Computed values

cubic SrGeF6 (Fm-3m) was studied in rev-vdW-DF2 (remark: doubtful), where its hole effective mass (harmonic mean over directions) equals 6.494 m₀. Within r2SCAN, orthorhombic Ca3YNP2 (Immm) (+1.5% uniaxial strain along [001]) is found to have a hole effective mass (harmonic mean over directions) of 0.311 m₀, an E_strain of 1.939 meV per atom and a uniaxial stress (+ tensile, − compressive) of 1.934 GPa. Within HSE06, β-cristobalite SiO2 (I-42d) (+6.75% shear strain between [100] and [001]) (remark: doubtful) is found to have a hole effective mass (harmonic mean over directions) of 1.771 m₀. Within rev-vdW-DF2, orthorhombic Al2GaPAs2 (Imm2) (+2.25% shear strain between [100] and [001]) is found to have a hole effective mass (harmonic mean over directions) of 0.221 m₀, an E_strain of 1.931 meV per atom and a τ of 1.224 GPa. Within SOGGA11, monoclinic C4H4O2 (P21) (remark: doubtful) is found to have a hole effective mass (harmonic mean over directions) of 3.401 m₀. monoclinic C6H9N3O2 (P21) was studied in rVV10, where its hole effective mass (harmonic mean over directions) equals 3.261 m₀, its Hill-averaged shear modulus GH equals 9.04 GPa, its E_VRH equals 23.48 GPa and its VRH Poisson's ratio equals 0.298. rhombohedral Cd2InSbO6 (R3) was studied in r2SCAN, where its hole effective mass (harmonic mean over directions) equals 2.407 m₀. trigonal TiZr3S4Se4 (P3m1) was studied in vdW-DF-cx (remark: doubtful: the gap is so narrow that the bands may be inverted), where its hole effective mass (harmonic mean over directions) equals 0.257 m₀.